At the r²SCAN level, a Zn atom (bonded to 3 O and 1 H; to 3 O without the defect; 1.75 Å from the defect) at interstitial H (charge -1; as H on metal; nearest metals Zn at 1.7 Å, Zn at 1.8 Å, Ga at 3.3 Å, In at 3.5 Å and In at 3.6 Å) in underdense amorphous InGaZnO4 of density 5.24 g/cm³ (remark: such values missed their lab check; a learned potential made the glass; usually not the lowest form at this charge; includes a lasting rearrangement of the glass) shows a C_Q(⁶⁷Zn) of 17.1 MHz and a η (EFG) of 0.75. At the r²SCAN level, a Zn atom (bonded to 4 O; 3.91 Å from the defect) at interstitial H (charge -1; as H on metal; nearest metals Zn at 1.5 Å, In at 2.0 Å, In at 3.3 Å, Zn at 3.6 Å and In at 3.7 Å) in amorphous In-Ga-Zn oxide (In:Ga:Zn = 1:1:2) (remark: such values missed their lab check; a learned potential made the glass; usually not the lowest form at this charge; includes a lasting rearrangement of the glass; the sign means little, as η is near 1) shows a C_Q(⁶⁷Zn) of -13.6 MHz and a η (EFG) of 1.